{"formula": "ordered W0.25Mo0.75Te0.75S0.5Se0.75", "sg": "Pm", "xc": "LAK", "remark": "doubtful", "hole effective mass (harmonic mean over directions) [m_0]": 1.134}
{"formula": "Ta2O5", "case": "(010) film, about 13 Å thick, with Se for the outermost O", "xc": "PBE", "electron work function [eV]": 4.33}
{"formula": "ordered Hf0.5Zr0.5AlN2", "sg": "P2/m", "xc": "PBE", "ρ [g/cm^3]": 7.497, "nearest-neighbor distance averaged over all atoms [angstrom]": 2.134, "mean bond length at the Zr site for 6-fold coordination [angstrom]": 2.317, "mean bond length at the Hf site for 6-fold coordination [angstrom]": 2.286}
{"formula": "γ-tin difluoride(001) surface", "sg": "P41212", "case": "8.2-Å-thick slab", "xc": "PBE", "electron affinity [eV]": 2.06}
{"formula": "Bi2O2Se", "sg": "I4/mmm", "case": "(100) surface, 3.9 Å film", "xc": "PBE+D3(BJ)", "electron affinity [eV]": 3.39}
{"formula": "Cd3SeTe2", "sg": "P63mc", "case": "neutral missing cadmium atom (V_Cd) (next to 4 Te), 36-atom simulation cell, with respect to the elemental phases", "xc": "RPBE", "remark": "doubtful: it includes the strain energy of another functional's geometry", "ΔE_f [eV]": 2.15}
{"formula": "zinc-blende tin monocarbide(110) surface", "case": "hydrogen-terminated film, 9.0 Å thick", "xc": "LDA", "ionization potential [eV]": 4.65}
{"formula": "SiGeAs2O", "sg": "P21", "xc": "MACE-MPA-0 (machine-learned potential)", "transverse sound velocity v_t of the polycrystalline aggregate [km s⁻¹]": 2.373, "elastic Debye temperature θ_D [K]": 279.1}
{"formula": "MoTaSe4", "case": "two-dimensional structure", "xc": "r2SCAN", "remark": "doubtful", "DOS within ~0.4 eV of E_F [states/eV per atom]": 0.459}
{"formula": "cobalt sulfoantimonide (CoSbS)", "sg": "P213", "case": "phosphorus on the sulfur site (P_S), 1 of 8 replaced", "xc": "rSCAN", "remark": "doubtful: it includes the strain energy of another functional's geometry", "substitution energy [eV]": 1.00}
{"formula": "Sb2SSeI2", "sg": "Pmn21", "case": "neutral Sb-on-S antisite, 24-atom cell", "xc": "PBE+D3(BJ)", "calculated maximum bandgap in the neighbourhood of the Fermi energy [eV]": 0.735, "calculated HOMO-LUMO energy gap ΔE_HL [eV]": 0.000}
{"formula": "elemental tantalum (Ta)", "sg": "Im-3m", "case": "substitutional zirconium atom (Zr_Ta), 1 of 32 replaced", "xc": "PBE", "length of lattice vector a [angstrom]": 3.324, "average bond length at the dopant site (8 nearest neighbors) [angstrom]": 2.922, "volume change per atom [%]": 0.613}
{"formula": "ordered KTa0.5Nb0.5O3", "sg": "P4/mmm", "xc": "PBE", "length of lattice vector a [angstrom]": 4.025, "unit-cell parameter c [angstrom]": 8.051}
{"formula": "LiSbSn2O6", "sg": "R3", "xc": "MACE-MPA-0 (machine-learned potential)", "V/N [Å^3/atom]": 12.9}
{"formula": "MoW2(010) surface", "sg": "Cmmm", "case": "9.5-Å-thick slab", "xc": "PBE", "γ_surf [J/m2]": 3.63}
{"formula": "CoTiSi(10-10) surface", "sg": "P-62m", "case": "15.6-Å-thick slab", "xc": "r2SCAN", "DOS within ~0.2 eV of E_F [states/eV per atom]": 0.841}